{"formula": "wurtzite AlN", "sg": "#186", "case": "germanium-vacancy pair (GeAl–VN), charge -1, spin 1/2, about Cs symmetry, nucleus: Al with 4 N at 1.86 to 1.90 Å, 5.27 Å from the atom with the most spin, mean of 2 alike", "xc": "HSE06", "remark": "this charge is never the stable one; the sign means little, as η is near 1", "²⁷Al C_Q [MHz]": 2.27, "quadrupolar asymmetry parameter η_Q": 0.97}
{"formula": "alpha-Al2O3", "sg": "R-3c", "case": "C on O's site next to Y on Al's site, charge -1, spin 1/2, about C1 symmetry, nucleus: Al with 5 O at 1.88 to 2.07 Å and 1 C at 1.89 Å, 1.89 Å from the atom with the most spin", "xc": "PBEsol on HSE06 geometries", "²⁷Al C_Q [MHz]": -15.8, "atomic spin population (Voronoi partitioning) [electrons]": 0.011}